Simulation summary

According to CCSD(T)//ωB97X-D3(BJ), the electron-induced heterolytic cleavage TiF2Cl → TiFCl⁺ + F⁻ in the gas phase (remark: not checked against measurements) has a thermochemical threshold at 0 K of 11.01 eV.
According to r2SCAN, Ni incorporated on the B sublattice (Ni_B) in BN [F-43m] has a number of unpaired electrons per defect of charge +2 of 1, a number of unpaired electrons per defect of charge +1 of 2, a number of unpaired electrons per defect of charge 0 of 3, a number of unpaired electrons per defect of charge -1 of 2, a number of unpaired electrons per defect of charge -2 of 1 and a μ_Ni in the PAW sphere at defect charge state q = +2 of 0.66 μB.
According to r²SCAN+rVV10, wurtzite AlN with Mg on 2.08% of the cation sites and O on 2.08% of the anion sites (zero stress, one Al47MgN47O SQS supercell, best unconstrained minimum-energy path found for switching 48 f.u.) has a volume per cation at the transition state of 21.21 Å3, an axial ratio c/a of the saddle-point configuration of 1.617 and a theoretical band gap (at the transition state) of 4.1 eV.
At the transition-state theory on r²SCAN+rVV10 level, the reaction [C2H3O2]* + Ru(tmm)(CO)3 → [C2H3O2]Ru(tmm)(CO)2* + CO (Ru(tmm)(CO)3 = tricarbonyl(trimethylenemethane)ruthenium) at a full inhibitor layer of acetic acid (bound by AcOH → C2H3O2* + ½ H2; 6.8 per nm²) on bare Co(0001) slab (A = 1.47 nm², P = 10 Pa) (remark: not checked against measurements; the separated products may be too high; with estimated vibrations) shows a kB T² d ln k_des/dT for the gaseous product at 250 °C of 0.23 eV, a lg(A/s⁻¹), desorption of the gaseous product, T = 250 °C of 14.6 and a decadic logarithm of the rate constant for release of the gaseous product from the surface in s⁻¹ at 250 °C of 12.4.
According to r²SCAN+rVV10, a single tantalum atom on the ruthenium (0001) surface covered by a full monolayer of hydrogen at fcc hollow sites (remark: this method missed its lab check on metal adatoms; the adatom is metastable, as it's lower once it enters or rearranges the surface) has an adsorption energy relative to the free atom (negative = bound) of -5.863 eV.
At the r2SCAN level, B trapped at a vacancy of Co in CoAl [Pm-3m] (B next to 8 Al and 6 Co) (remark: run without spin, though r2SCAN would give the crystal moments) shows a closest B-Al contact of 2.41 Å, a closest B-Co contact of 2.84 Å and a distance from B to the nearest ideal Co lattice site (vacant) of 0.00 Å.
At the RPBE//r²SCAN+rVV10 level, bare GaAs(110) following chlorine adsorption, 11.8 × 10¹⁴ cm⁻² Cl added (simulation cell with a 1.35 nm² cross-section parallel to the surface) (remark: a rebuilt layer, which a real surface needn't reach; r2SCAN+rVV10 missed its lab check on level shifts) shows a vacuum level offset between the modified and unmodified surfaces (modified minus unmodified), referenced to the bulk-like region of the slab of 1.32 eV.
According to r²SCAN with semicore states, an O atom (bonded to 2 Ga and 1 Zn at 1.86 to 2.04 Å) in amorphous Ga-Zn oxide (Ga:Zn = 2:1) (defect-free, quenched sample 1) (remark: such values missed their lab check; a learned potential made the glass) has a ¹⁷O NMR quadrupolar coupling parameter C_Q of 4.11 MHz.
According to LAK on r²SCAN geometries, an O atom (bonded to 3 In; to 4 In without the defect; 3.29 Å from the defect) at an O vacancy holding two H (charge 0; as two H on metals; the missing O was bonded to 3 In and 1 Ga; nearest metals Ga at 1.8 Å, In at 2.3 Å, In at 2.7 Å, In at 2.7 Å and In at 3.4 Å) in amorphous mixed oxide of indium, gallium and zinc in the atomic proportions 3:1:1 (remark: such values missed their lab check; a learned potential made the glass; the sign means little, as η is near 1) has a ¹⁷O NMR quadrupolar coupling parameter C_Q of 4.42 MHz.
According to HSE06 on r²SCAN geometries, a recoiling O atom in HfO2 (monoclinic baddeleyite structure, axes a < b < c, β = 99°, bonded to 3 Hf, 192-atom cell at 0 K, kicked along [-1 -0.35 0.36], 68° from pointing at a bonded neighbour, on a line that passes 0.8 Å from the Hf atom 3.5 Å ahead, one trajectory after a recoil of 35.7 eV) (remark: not checked against measurements) has a max. PE over trajectory frames (perfect lattice taken as zero) of 24.42 eV.
At the PBEsol on HSE06 geometries level, a vacancy–As defect pair (Va_Si–As_Si) in 4H-SiC (4H polytype, charge -2, spin 1/2, on the quasi-cubic site of Si and the quasi-cubic site of Si, about C1 symmetry, nucleus: As with 4 C at 1.81 to 1.96 Å, part of the defect, 4.87 Å from the atom with the most spin) (remark: the isotropic part lacks core polarization; in a test radical the isotropic part was over 25% off the all-electron value) shows a ⁷⁵As isotropic hfcc of 4.62 MHz and a ⁷⁵As anisotropic HFCC (A∥ − A_iso)/2 of 0.73 MHz.
At the RPBE//rev-vdW-DF2 level, cyclo[C(CF3)CHC(CF3)OSiHO](ads) on Cu(111) (remark: the same calculation in rev-vdW-DF2 missed its lab check) shows a formation energy relative to HF(g), CH4(g), H2O(g), SiH4(g) and H2(g) of 11.42 eV.
According to optB88-vdW//rev-vdW-DF2, a (111) slab of Rh2Si (rhodium silicide) [Pnma] (outer planes as cut: Rh/Rh/Si/Si at depths of 0.0/0.2/0.8/1.0 Å, axes: 5.5 × 3.9 × 7.4 Å) (remark: not checked against measurements) has an E_surf (at mid-range chemical potentials) of 2.1 J m⁻².
At the transition-state theory on ωB97M-V//PBE0-D3(BJ) level, the gas-phase reaction S(NEt2)2 → S(NHEt)(NEt2) + C2H4 (remark: not checked against measurements) shows a log10 k_uni (s⁻¹) in the high-pressure limit at 200 °C of -18.3, a log10 k_uni (s⁻¹) in the high-pressure limit at 300 °C of -12.7 and a log10 k_uni (s⁻¹) in the high-pressure limit at 400 °C of -8.8.
According to r²SCAN ΔSCF on r²SCAN+rVV10 geometries, a surface Ni atom (bonded to 4 Si, and to Cl of the adsorbate; 0.2 Å above the adsorbate-free surface's top heavy atom; one of 2 alike) beside intact adsorbed SiCl4 on clean NiSi(010) surface (indexed in Pnma with b as the shortest axis) (surface concentration Γ = 0.89 nm⁻²) (remark: its lab check passed, but had no case like this; the thin slab distorts; the surface is metastable, as it has a lower form; at best metastable, as a reacted form is lower) has a ΔBE(Ni 2p3/2) vs. the substrate peak of -0.88 eV, a Ni 2p3/2 initial-state shift vs. the substrate line of -0.82 eV and a Ni 2p3/2 final-state shift vs. the substrate line of -0.06 eV.
According to a mean-field microkinetic model on RPBE//rev-vdW-DF2 (worse than guessing on published processes), thermal ALD of PtSi on Si-terminated PtSi(011) (axes b < a < c) from PtCl2(CO)2, then SiH3Cl (doses: 10 Pa for 2 s then 100 Pa for 10 s, with 5 s purges) (remark: this model missed its lab check; growth from the precursor alone may be false; the model has no sink for the precursor's carbon, so any that stays limits growth; some by-products' volatility is assumed; saturation is unsure, as dense layers rebuild the surface; no growth of PtSi; that may be false, as this functional puts deposition too far uphill; not yet steady) has a net growth per cycle of platinum at a deposition temperature of 100 °C of 0.00 atoms/nm², a net growth per cycle of silicon at a deposition temperature of 100 °C of -0.0085 atoms/nm², a net growth per cycle of platinum at a deposition temperature of 300 °C of 0.061 atoms/nm² and a net growth per cycle of silicon at a deposition temperature of 300 °C of 0.031 atoms/nm².